First-principles data

Q: What does HSE06-D3(BJ) give for the band of the bend of OH bonded to Hf and Si (one mode per cell) at the reacting site after the step O-HfCl3* + H2Se → O-HfCl2(SeH)* + HCl (earlier: HfCl4 binds at O-H and loses Cl as HCl) on hydroxylated α-cristobalite SiO₂(101) (single silanols, 4.9 OH/nm²) (computational cell 1.6 nm² in area) (remark: such values missed their lab check in r2SCAN+rVV10; the product may have lower forms)?
A: The ω_harm is 1107 cm⁻¹.

Task: estimate the r2SCAN with semicore states result for an In atom (bonded to 6 O at 2.07 to 2.32 Å) in amorphous indium-gallium oxide (2:1 In:Ga) (pristine, quenched model 7) (remark: such values missed their lab check, which had only other elements; a learned potential made the glass).
Answer: indium-115 quadrupolar coupling C_Q 246 MHz

Q: What does r2SCAN molecular dynamics give for one impact of a neutral 35 eV Ar atom on reconstructed β-Si₃N₄(0001) without any termination (normal incidence, aimed 0.1 Å from the highest Si atom, along a line passing 0.10 Å from Si 0.6 Å below the top and 1.66 Å from N at the top, slab at 0 K, depths measured down from the host's highest atom, negative above it) (remark: one trajectory, not a mean)?
A: The instantaneous projectile kinetic energy (t = 50.3 fs) is 1.75 eV, the instantaneous projectile kinetic energy (t = 70.6 fs) is 2.10 eV, the instantaneous projectile kinetic energy (t = 90.8 fs) is 2.16 eV and the instantaneous projectile kinetic energy (t = 110 fs) is 2.18 eV.

Task: estimate the r2SCAN result for a C-on-S substitution in ordered ZnSe₀.₂₅S₀.₇₅ [P4̄3m, No. 215] (chemically ordered alloy).
Answer: d_min(C–S), q = +3 1.77 angstrom, off-center displacement of C (charge state +3) 2.34 angstrom, d_min(C–Zn), q = 0 2.06 angstrom, off-center displacement of C (charge state 0) 0.01 angstrom, d_min(C–Zn), q = -1 2.00 angstrom and off-center displacement of C (charge state -1) 0.02 angstrom

Task: estimate the binary-encounter-Bethe (BEB) theory on Hartree-Fock orbitals with an ωB97M-V threshold result for gaseous Mn(SiH3)(CO)4 (name: tetracarbonyl(silyl)manganese) (remark: not checked against measurements).
Answer: electron-impact TICS at 10 eV 0.239 Å², electron-impact TICS at 12 eV 0.780 Å², electron-impact TICS at 15 eV 2.02 Å², electron-impact TICS at 20 eV 4.49 Å², electron-impact TICS at 30 eV 9.88 Å² and electron-impact TICS at 50 eV 15.0 Å²

Task: estimate the RPBE ΔSCF on r2SCAN+rVV10 geometries result for an I atom (in I3Ti; bonded to Ti, and to Ir of the surface; one of 2 alike) of reacted TiI4 (split into I3Ti (on Ir and O) and I (on Ir)) on 0.25 ML O(fcc)/Ir(111)-(2×2) (surface concentration Γ = 0.98 nm⁻²) (remark: its lab check passed, but had no case like this; other products may be lower).
Answer: I 3d5/2 core-level binding energy relative to EF (calibrated against one experimental peak) 619.03 eV

Q: What does PBE0-D3(BJ)/SMD//B3LYP-D4 with 12 explicit outer waters give for aqueous complex formation ([Co(H₂O)₆]^2+ + C₇H₃NO₄^2- = [Co(C₇H₃NO₄)(H₂O)₃] + 3 H₂O) (ligand, in any protonation state: dipicolinate) (remark: the same calculation in ωB97M-V/SMD missed its lab check; the method's mean absolute error on like measurements is 3.3 log units; a structure keeps a stray imaginary mode)?
A: The log10 of the stability constant at 25 °C is 12.3.

Task: estimate the r2SCAN+rVV10 result for the ligand transfer F* + SnCl2 → Cl* + SnFCl, which hands Cl to a top Hf atom (originally bonded to 5 F and 3 O) on surface-fluorinated monoclinic HfO₂(1̄11) (F coverage: 18.3 atoms/nm²) (periodic surface cell, 1.31 nm² in area) (remark: the saddle covers only part of the step; the starting site has a lower form; the surface is metastable, as it has a lower form).
Answer: r(Cl-Hf) at the TS, bond formed 2.78 angstrom, r(Sn-F) at the TS, bond formed 3.08 angstrom, interatomic Sn-Cl distance in the activated complex (bond cleaved by the reaction) 3.68 angstrom, interatomic F-Hf distance in the activated complex (bond cleaved by the reaction) 2.24 angstrom and ω_imag at the TS, lower bound on its absolute value 33 cm⁻¹

Task: estimate the B3LYP-D4/C-PCM with no outer waters result for [Sn(HPO₄)(OH)₃(H₂O)₂]⁻(aq) (octahedral, singlet, ligand bound by 1 phosphoryl O, protonated at phosphoryl O; ligand, in any protonation state: phosphate).
Answer: max. harmonic vib. freq. 3793 cm⁻¹

Task: estimate the rev-vdW-DF2 result for the band of the bend of OH bonded to Ga and In (one mode per cell) at the reacting site before the step O-H* + O-Si(SiCl3)Cl2* → (O)2Si(SiCl3)Cl* + HCl (earlier: Si2Cl6 binds at O-H and loses Cl as HCl; SiCl3 = trichlorosilyl) on InGaZnO₄ (amorphous, surface OH: 6.9 nm⁻²) (computational cell 1.2 nm² in area) (remark: such values missed their lab check in r2SCAN+rVV10; one small patch, and a learned potential made the glass).
Answer: ω_harm 959 cm⁻¹

Task: estimate the r2SCAN result for an O atom (bonded to 4 Zn; 3.93 Å from the defect) at interstitial H (charge -1; as a hydroxyl; nearest metals Zn at 2.5 Å, Zn at 2.6 Å, Zn at 2.6 Å, Zn at 2.7 Å and In at 2.7 Å) in amorphous indium-zinc oxide (1:5 In:Zn) (remark: not checked against measurements; a learned potential made the glass; it may ionize in a larger cell; metals trap two of the electrons, and in HSE06 such forms are almost never as stable as charge +1; includes a lasting rearrangement of the glass; without the cell's charged background, about 0.2 eV higher per unit of positive charge; with the core hole its sign may differ).
Answer: O 1s binding energy shift without final-state effects, relative to the O average in the defect-free film 0.19 eV and defect-induced initial-state shift in the O 1s binding energy of the same atom -0.01 eV

Q: What does ωB97X-D3(BJ) give for the transition state of the gas-phase ligand exchange Ni(CH2CHCH2)Cp + SiH2I2 → NiCpI + SiH2ICH2CHCH2 (reaction step 2 of 2 on the singlet potential energy surface)?
A: The imaginary frequency magnitude is 145 cm⁻¹, the length of the additional Ni-Si bond between the two reactants is 2.24 angstrom, the bond order (Mayer) of the additional Ni···Si bonding interaction between the reactants is 0.57 and the net charge of the first reactant fragment from Hirshfeld population analysis is 0.21 e.

Task: estimate the r2SCAN result for an O atom (bonded to 4 Zn; 4.00 Å from the defect) at interstitial H (charge +1; as a hydroxyl; nearest metals Zn at 2.3 Å, Zn at 2.4 Å, In at 2.7 Å, Zn at 2.9 Å and Zn at 3.2 Å) in amorphous indium-zinc oxide (1:3 In:Zn) (remark: not checked against measurements; a learned potential made the glass; includes a lasting rearrangement of the glass; without the cell's charged background, about 0.2 eV higher per unit of positive charge; with the core hole its sign may differ).
Answer: O 1s binding energy shift without final-state effects, relative to the O average in the defect-free film -0.09 eV and defect-induced initial-state shift in the O 1s binding energy of the same atom 0.06 eV

Task: estimate the ωB97M-V/SMD//B3LYP-D4 result for acid hydrolysis of the Si–O bond in SiF₃-OSn(OH)₃ (tin silicate cluster model) with H₃O⁺ in aqueous solution (associative pathway, 3 additional explicit waters, etchant concentration 1 mol/L) (remark: this method missed its lab check; a structure keeps a stray imaginary mode; the metal has fewer neighbors than in many solids, so may react far more easily than its film; the metal may hold too few waters; forms with a further bridge, which can be much lower, were left out).
Answer: gas-phase electronic component of the free-energy barrier at 25 °C 75.6 kJ/mol, implicit-solvent correction to the activation free energy at 25 °C -33.9 kJ/mol, ΔZPE‡ at 25 °C -8.0 kJ/mol, thermal enthalpy term in the activation free energy at 25 °C -6.0 kJ/mol and entropic barrier −TΔS‡ at 25 °C 13.8 kJ/mol

Q: What does r2SCAN+rVV10 give for (2×1) Ge(100) with H on every dimer atom, one each, plus 3.1 adsorbed HCl per nm² (periodic surface cell, 1.28 nm² in area) (remark: a rebuilt layer, which a real surface needn't reach; from a provisional projection)?
A: The mean ICOHP per Cl-Ge bond, added Cl with 1 Ge neighbors is -6.19 eV and the ⟨ICOBI⟩(Cl–Ge), added Cl, CN_Ge = 1 is 0.86.

Task: estimate the r2SCAN result for a W-on-La substitution in rhombohedral perovskite AlLaO₃ (remark: the spin is unsure).
Answer: unpaired-electron count n_unp at a net charge of +3 0.0, unpaired-electron count n_unp at a net charge of +1 2, unpaired-electron count n_unp at a net charge of 0 1, local magnetic moment on the W atom in charge state +1, within its PAW sphere 1.69 μB and local magnetic moment on the W atom in charge state 0, within its PAW sphere 0.89 μB

Task: estimate the PBEsol on HSE06 geometries result for Ag on Si's site in 3C-SiC [F-43m] (3C polytype, charge 0, spin 3/2, about Td symmetry, nucleus: Ag with 4 C at 2.14 Å, part of the defect and with the most spin).
Answer: local spin population from Voronoi analysis 0.444 electrons

Q: What does PBEsol give for the band of the C-H stretch of CH3 bonded to N (the 3rd highest in wavenumber of 4 such; 3 modes per cell) at the reacting site after the step Ti(NMe2)4 → Ti(NMe2)3* + NMe2* on bare Ru(0001) surface (computational cell 1.0 nm² in area) (remark: the product may have lower forms)?
A: The mean internuclear distance r of the bonds taking part in the stretch is 1.123 angstrom.

Task: estimate the r2SCAN result for an H atom (of a hydroxyl; nearest O at 0.979 and 1.77 Å; its O has Ga at 2.02 Å (which has 5 O), In at 2.11 Å (5 O)) at interstitial H (charge -1; as a hydroxyl; nearest metals Ga at 2.4 Å, Ga at 2.5 Å, In at 2.6 Å, Ga at 3.0 Å and Ga at 3.1 Å) in amorphous indium-gallium oxide (1:5 In:Ga) (remark: such values missed their lab check, which had only other elements; a learned potential made the glass; metals trap two of the electrons, and in HSE06 such forms are almost never as stable as charge +1).
Answer: ²H C_Q 0.245 MHz and electric-field-gradient (EFG) asymmetry η 0.09

Q: What does r2SCAN give for a Ga atom (bonded to 4 O; 3.93 Å from the defect) at an O vacancy holding one H (charge +1; as H on metal; the missing O was bonded to 1 Ga and 3 Zn; nearest metals Zn at 1.6 Å, Ga at 2.3 Å, Zn at 2.5 Å, Ga at 3.0 Å and Zn at 3.2 Å) in amorphous multicomponent oxide with In, Ga and Zn cations in a mole ratio of 1:3:6 (remark: not checked against measurements; a learned potential made the glass; without the cell's charged background, about 0.2 eV higher per unit of positive charge; with the core hole its sign may differ)?
A: The Ga 1s binding energy shift without final-state effects, relative to the Ga average in the defect-free film is -0.25 eV and the defect-induced initial-state shift in the Ga 1s binding energy of the same atom is -0.16 eV.

Task: estimate the r2SCAN with semicore states result for an O atom (bonded to 3 Ga at 1.87 to 1.96 Å) in amorphous gallium-zinc oxide (2:1 Ga:Zn) (pristine, quenched model 4) (remark: such values missed their lab check; a learned potential made the glass).
Answer: nuclear quadrupole coupling constant C_Q of ¹⁷O 5.27 MHz

Q: What does r2SCAN on r2SCAN+rVV10 geometries give for a surface Ni atom (bonded to 4 Si, and to Sn of the adsorbate; 0.1 Å above the adsorbate-free surface's top heavy atom) beside reacted Sn(NMe2)4 (split into C6H18N3Sn (on Ni and Si) and C2H6N (on Si)) on clean (010) face of orthorhombic NiSi (Pnma, shortest axis b) (surface concentration Γ = 0.44 nm⁻²) (remark: the thin slab distorts; the surface is metastable, as it has a lower form; other products may be lower)?
A: The Bader charge on Ni in the ground state is -0.52 e and the Bader atomic charge q(Ni) in the core-hole final state, hole charge counted is -0.14 e.

Task: estimate the HSE06 result for a Ta-on-Al substitution in AlN (charge -1, spin 3/2, about Cs symmetry, nucleus: Al with 4 N at 1.85 to 1.91 Å, 3.34 Å from the atom with the most spin) (remark: sensitive to the k-mesh; the isotropic part lacks core polarization).
Answer: ²⁷Al isotropic hyperfine coupling constant 11.1 MHz and ²⁷Al anisotropic hyperfine constant b (A∥ = a + 2b) 0.66 MHz

Q: What does rev-vdW-DF2 give for Si₂Cl₆* → SiCl₂SiCl₃* + Cl* on the Ni-terminated δ-Ni₂Si(100) surface (b < a < c setting) with 13.4 Si/nm² preadsorbed (slab area 1.05 × 10⁻¹⁴ cm² per cell) (remark: this method missed its lab check on clean surfaces' barriers; the saddle is mainly another motion than the bond's breaking)?
A: The activation barrier relative to the adsorbed reactant is 0.43 eV and the transition-state energy referenced to the vapor-phase reactant is -0.17 eV.